Calculated properties

surface reaction in which Ru(chd)* and O* give Ru(cyclo[CH₂CHCHCHCHCH])* and OH* on a Ru(101̄5) slab, chd: 1,3-cyclohexadiene; harmonic transition-state theory on optB88-vdW//rev-vdW-DF2 (remark: the same calculation in rev-vdW-DF2 missed its lab check on barriers; an adsorbate's ring lies on the surface, and has nearly left its metal; the barrier may be far too high, as the path may not begin at the reactant's lowest pose); common logarithm of the rate constant of the back reaction in s⁻¹ per site, at 300 °C and unit coverages: 0.9
the reaction AlHI* → AlI* + H* on Al/Cu-terminated θ-CuAl2(101); rev-vdW-DF2 (remark: this method puts whole depositions too far uphill); reaction energy for separately adsorbed reactants and products: -0.19 eV
metathesis reaction IrCl(CO)₃(g) + SiH₃N(CH₃)₂(g) → Ir(N(CH₃)₂)(CO)₃(g) + SiH₃Cl(g); CCSD(T)//ωB97X-D3(BJ) (remark: not checked against measurements); enthalpy of reaction at 298 K: 45.3 kJ/mol
clean aluminum (111) surface, ordered monolayer of the phosphonic acid C18H39O3P (R-PO(OH)2 → RPO3* + H2, R = octadecyl); r2SCAN+rVV10 on rev-vdW-DF2 geometries (remark: not checked against measurements; a thicker slab binds a little more weakly; a small difference, which magnifies errors; at one density or more, the molecules pull a cation off the surface, and may etch it); differential reaction energy per molecule from 4.15 to 4.84 molecules/nm² (negative = favorable): -9.1 eV
H-covered Si(001)-2×1, band of the bend of SiH bonded to two Si and Sn (mixed with the bend of SiH bonded to three Si; the higher in wavenumber of 2 such; one mode per cell) at the reacting site before the step H* + H* → H2(g) (at neighbouring atoms of two dimers in one row (Si-H and Sn-H)), 2.4 nm² cell; r2SCAN+rVV10; relative weight of the specified vibration in the band: 75 %
sapphire (Al₂O₃), C(O)–Y(Al) complex, charge +3, spin 1/2, about C1 symmetry, nucleus: Al with 5 O at 1.83 to 1.99 Å and 1 C at 2.19 Å, 2.19 Å from the atom with the most spin; HSE (remark: the isotropic part lacks core polarization); aluminum-27 A-tensor principal value closest to zero: 0.95 MHz; principal ²⁷Al hyperfine coupling of second-largest magnitude: 1.23 MHz; largest-magnitude principal value of the ²⁷Al hyperfine tensor: 15.9 MHz
bare Mo(110) surface, surface Mo atom (bonded to 10 Mo, and to N of the adsorbate; 0.1 Å above the adsorbate-free surface's top heavy atom) beside intact adsorbed (3-aminopropyl)triethoxysilane, adsorbed at a surface density of 0.65 × 10¹⁴ per cm²; PBEsol ΔSCF on r2SCAN+rVV10 geometries (remark: its lab check passed, but had no case like this); Mo 3d5/2 core-level binding energy (CLBE, Fermi-level reference, aligned to one measured peak): 227.76 eV; Mo 3d5/2 chemical shift referenced to the substrate's own Mo 3d5/2 line: -0.14 eV
atomic H on the Si-terminated hexagonal MoSi2(10-11) surface, H at 1.4 at./nm², strongest binding site; r2SCAN+rVV10 on rescaled rev-vdW-DF2 geometries (remark: the same calculation in rev-vdW-DF2 missed its lab check on pure metals); E_ads(H) vs. ½ H₂(g) (exothermic if < 0): -0.55 eV